Computed values

Crystal & Case & Functional & Remark & Result \\
\hline
P on Si's site near the interface of SiO2 on Si0.75Ge0.25(001) strained to Si & 4-coordinated site (all O) in amorphous SiO2, 1.1 Å away from interface 1 & HSE06 & one site in one model; this method missed its lab check & spacing of the (q/q−1) and (q+1/q) charge transition levels, U_eff = ε(q/q−1) − ε(q+1/q), at q = 0 -1.65 eV \\
vacant N site near the junction of Si2N2O with the (001) surface of Si & 3-coordinated site (all Si) in amorphous Si2N2O, 0.4 Å away from interface 1 & TASK & one site in one model; the same calculation in HSE06 missed its lab check & spacing of the (q/q−1) and (q+1/q) charge transition levels, U_eff = ε(q/q−1) − ε(q+1/q), at q = 0 -0.46 eV \\
interstitial O near SiO2 on polar GaN faces & 0.2 Å into the GaN from interface 1, the Ga face, (0001), of GaN against SiO2, bonded to 2 Ga + 1 N at charge +2, bonded to 3 Ga at charge -2 & HSE06 & one site in one model; this method missed its lab check & spacing of the (q/q−1) and (q+1/q) charge transition levels, U_eff = ε(q/q−1) − ε(q+1/q), at q = +1 0.90 eV; spacing of the (q/q−1) and (q+1/q) charge transition levels, U_eff = ε(q/q−1) − ε(q+1/q), at q = 0 1.90 eV; spacing of the (q/q−1) and (q+1/q) charge transition levels, U_eff = ε(q/q−1) − ε(q+1/q), at q = -1 -0.32 eV \\
single germanium vacancy near the boundary between SiO2 and (001) Si0.5Ge0.5 pseudomorphically strained to silicon & 3.3 Å from interface 2 on the Si0.5Ge0.5 side, at a site with 2 Ge and 2 Si nearest neighbours & r²SCAN & one site in one model; a nearby site is lower; a lower state of another sort isn't counted; includes a wider rearrangement of the stack; its rebonding leaves an atom further out short of a bond; not converged with the cell's size; the same calculation in HSE06 missed its lab check & spacing of the (q/q−1) and (q+1/q) charge transition levels, U_eff = ε(q/q−1) − ε(q+1/q), at q = -1 1.22 eV \\